MgSc2TaN4 in P2/m, neutral N vacancy (next to 2 Mg, 3 Sc and 1 Ta), 32-atom cell | optB86b-vdW | density of electronic states g(E) within roughly 0.4 eV on either side of the Fermi level 0.196 states/eV per atom
CdSn4Se5 in I4/mmm, (110)-oriented surface, 11.8 Å thick layer | r2SCAN+SOC | specific surface energy 0.10 J m-2
CaHgBr2 in R-3m | DFT (PBEsol) | formation energy -1.54 eV per atom
NaScP2S6 in Fdd2, hafnium on the scandium site (HfSc), substitution level 1/4 | MACE-MPA-0 (machine-learned potential) | substitutional energy 0.37 eV
cubic zirconium pyrovanadate in Pa-3, rhenium on the zirconium site (Re_Zr), substitution level 1/4 | r2SCAN+rVV10 (remark: doubtful) | substitutional energy 6.85 eV
Co4Zn in I4/m, (110)-oriented surface, 11.8 Å thick layer | HISS (remark: doubtful: the cells may be in different spin or electronic states, so their differences needn't come from the stated change) | density of electronic states g(E) within roughly 0.2 eV on either side of the Fermi level 0.136 states/eV per atom | spin polarization P close to the Fermi level 67.29 % | largest atomic spin magnetic moment 2.177 Bohr magnetons
Hf5Zn3 in P4/mmm, (110)-oriented surface, 4.5 Å thick layer | DFT (PBEsol) | electron work function 4.21 eV
ScInSe2 in R3m, (11-20)-oriented surface, 7.6 Å thick layer | HISS+SOC | electron affinity (EA) 3.86 eV
PdCuAl2 in Fm-3m, Au substituting for Pd, 1 in 8 | HSE12 | density of electronic states g(E) within roughly 0.4 eV on either side of the Fermi level 0.160 states/eV per atom
YbNi2Ge2 in I4/mmm, (100) surface, 6.0 Å film | TASK (remark: doubtful) | density of electronic states g(E) within roughly 0.2 eV on either side of the Fermi level 0.449 states/eV per atom
In2MnTeO8 in Cmmm, Cd substituting for In, 1 in 4 | PBEsol+DMFT | maximum long-time d-shell magnetic moment in the paramagnetic phase 2.990 Bohr magnetons | largest instantaneous d-shell magnetic moment 3.202 Bohr magnetons
V2W in P63/mmc, (10-10)-oriented surface, 8.5 Å thick layer | r2SCAN meta-GGA | electron work function 4.52 eV